Calculated properties

[r²SCAN+rVV10 on rev-vdW-DF2 geometries] bare rutile SnO2(110), ordered monolayer of the phosphonic acid C2H7O3P (R-PO(OH)2 → RPO3H* + H*, R = ethyl, H* on a surface anion) (remark: not checked against measurements; sensitive to the slab's thickness; a small difference, which magnifies errors; at one density or more, a proton has passed between the heads, so the equation gives their average form; at one density or more, protons moved, so the layer isn't quite the equation's product): incremental reaction energy per added molecule (2.33 → 3.11 nm⁻², negative if exothermic) = -2.0 eV
[optB88-vdW on rev-vdW-DF2 geometries] clean iridium (111) surface, ordered monolayer of the thiol C6H5F9S (R-SH → RS* + ½ H2, R = 1H,1H,2H,2H-perfluorohexyl) (remark: not checked against measurements; a thicker slab probably binds a little more strongly; a small difference, which magnifies errors): incremental reaction energy per added molecule (2.24 → 2.62 nm⁻², negative if exothermic) = -2.8 eV, incremental reaction energy per added molecule (2.62 → 3.14 nm⁻², negative if exothermic) = -2.1 eV